{"formula": "CsCl-type YIn", "case": "r2SCAN structure", "xc": "r2SCAN + Boltzmann transport with a constant mean free path", "remark": "not checked against measurements", "orbital contribution to the transverse MR ratio (3-axis avg., B·λ = 100 T·nm) [%]": 0.74, "orbital contribution to the transverse MR ratio (3-axis avg., B·λ = 1000 T·nm) [%]": 49, "orbital contribution to the longitudinal magnetoresistance at Bλ = 100 T nm, averaged over x, y and z [%]": 0.14, "orbital contribution to the longitudinal magnetoresistance at Bλ = 1000 T nm, averaged over x, y and z [%]": 4.2}
{"formula": "atokite (Pd3Sn)", "case": "r2SCAN structure", "xc": "HSE06 + Boltzmann transport with a constant mean free path", "remark": "not checked against measurements", "orbital contribution to the transverse MR ratio (3-axis avg., B·λ = 100 T·nm) [%]": 2.3, "orbital contribution to the transverse MR ratio (3-axis avg., B·λ = 1000 T·nm) [%]": 100, "orbital contribution to the longitudinal magnetoresistance at Bλ = 100 T nm, averaged over x, y and z [%]": 2.0, "orbital contribution to the longitudinal magnetoresistance at Bλ = 1000 T nm, averaged over x, y and z [%]": 63}
{"formula": "tetragonal NiRhP", "sg": "P4/nmm", "case": "r2SCAN structure", "xc": "r2SCAN + SOC + Boltzmann transport with a constant mean free path", "remark": "not checked against measurements", "orbital contribution to the transverse MR ratio (3-axis avg., B·λ = 100 T·nm) [%]": 1.0, "orbital contribution to the transverse MR ratio (3-axis avg., B·λ = 1000 T·nm) [%]": 39, "orbital contribution to the longitudinal magnetoresistance at Bλ = 100 T nm, averaged over x, y and z [%]": 0.88, "orbital contribution to the longitudinal magnetoresistance at Bλ = 1000 T nm, averaged over x, y and z [%]": 23}
{"formula": "tetragonal Ta3Ge", "sg": "I-4", "case": "r2SCAN structure", "xc": "r2SCAN + SOC + Boltzmann transport with a constant mean free path", "remark": "not checked against measurements", "orbital contribution to the transverse MR ratio (3-axis avg., B·λ = 100 T·nm) [%]": 4.0, "orbital contribution to the transverse MR ratio (3-axis avg., B·λ = 1000 T·nm) [%]": 120, "orbital contribution to the longitudinal magnetoresistance at Bλ = 100 T nm, averaged over x, y and z [%]": 1.7, "orbital contribution to the longitudinal magnetoresistance at Bλ = 1000 T nm, averaged over x, y and z [%]": 29}